First-principles data

Task: estimate the WC result for AlZr₂O (P6₃/mmc).
Answer: density of states N(E) averaged over approximately EF ± 0.2 eV 0.652 states/eV per atom

Task: estimate the PET-OMat-S (machine-learned potential) result for AgBaI₂Br (C2).
Answer: bulk modulus B0 15 GPa

Task: estimate the r2SCAN result for AgCuHgSnS4 (I-4) (+1% biaxial strain in the (100) plane).
Answer: c lattice constant 11.26 angstrom, crystal density 5.572 g/cc, mean nearest-neighbor separation 2.383 angstrom, d_min(Sn–first shell) 2.442 angstrom, longest Sn–neighbour distance in the first coordination sphere 2.443 angstrom and lattice strain Δd/d0 of the (100) planes -1.421 %

Q: What does HSE06 give for HfSc₂ZnO₆ (R3̄)?
A: The computed minimum vertical band gap is 6.228 eV.

Task: estimate the r2SCAN result for ZnMg₃O₄ (Pm3̄m) (uniaxially strained by -4.5% along [111], zero transverse strain).
Answer: mean nearest-neighbor separation 2.078 angstrom, d_min(Zn–first shell) 2.078 angstrom and longest Zn–neighbour distance in the first coordination sphere 2.078 angstrom

Task: estimate the r2SCAN result for Mg₆SO₃Se₂ (P1) (ε_biax = +2% in the (100) plane) (remark: without LO-TO splitting).
Answer: top zone-centre optical mode 531 cm^-1

Task: estimate the PET-OMAD-S (machine-learned potential) result for BaLa3Pd (Pm-3m).
Answer: volume per atom 38.9 Å^3/atom

Q: What does PBEsol give for CrRbTeS (Cm)?
A: The bulk modulus B0 is 43 GPa.